Simulation summary

Formula	Symmetry	System	Theory	Result
ScHf2Si2	P4/mbm	As substituting for Si, 1 in 12	r2SCAN	unit-cell parameter a 7.027 Å; cell parameter along the c axis 3.700 Å; mean distance between the dopant and its 9 nearest neighbours 2.773 Å; ΔV_atom/V_atom 0.233 %
tetragonal YRu2GeP	I4mm, No. 107	-	r2SCAN+rVV10	DOS near EF (about ±0.4 eV) 0.352 states/eV per atom
tetragonal Zn-Al compound ZnAl	P4/mmm, No. 123	-	SevenNet-l3i5 (machine-learned potential)	mean atomic volume 15.9 Å3/atom
Hf-Mo-Ga compound HfMo2Ga2	-	slab model of the (100) surface, ca. 10 Å thick, in the ordered crystal's own setting	PBEsol	DOS near EF (about ±0.2 eV) 0.721 states/eV per atom
monoclinic yttrium aluminum silicide (Y2Al3Si2)	C2/m, No. 12	(1 0 0) surface, 14.9-Å-thick slab	PBEsol	DOS near EF (about ±0.2 eV) 0.460 states/eV per atom
monoclinic PdSeI2	P21/m, No. 11	-	LDA	DOS near EF (about ±0.4 eV) 0.322 states/eV per atom
CsPbInCl6	P312	Sn substituting for In, 25% Sn	PBEsol	total magnetization of the cell 1 μB; maximum spin magnetic moment on a single atom 0.282 μB
monoclinic Cu2CdGeS3Se	Cm, No. 8	-	PBEsol	Voigt–Reuss–Hill shear modulus 28.06 GPa; aggregate Young's modulus Y (VRH) 75.00 GPa; Poisson's ratio (Voigt–Reuss–Hill average) 0.337; isotropic aggregate VP 4.758 km s⁻¹; polycrystalline transverse sound velocity 2.362 km s⁻¹